Calculated properties

[LAK on r²SCAN geometries] amorphous InGaZnO4 of low density (5.24 g/cm³), O atom (bonded to 3 In; 3.27 Å from the defect) at an O vacancy holding one H (charge -1; as H on metal; the missing O was bonded to 1 In, 1 Ga and 1 Zn; nearest metals Zn at 1.5 Å, Ga at 1.9 Å, In at 2.2 Å, Zn at 2.7 Å and In at 3.1 Å) (remark: such values missed their lab check; a learned potential made the glass; metals trap two of the electrons, and in HSE06 such forms are almost never as stable as charge +1): C_Q(¹⁷O) = 4.05 MHz
[LAK on r²SCAN geometries] Ga2O3 in the amorphous phase, O atom (bonded to 3 Ga; 3.82 Å from the defect) at interstitial H (charge +1; as a hydroxyl; nearest metals Ga at 2.5 Å, Ga at 2.6 Å, Ga at 2.9 Å, Ga at 3.0 Å and Ga at 3.3 Å) (remark: such values missed their lab check; a learned potential made the glass): C_Q(¹⁷O) = 5.18 MHz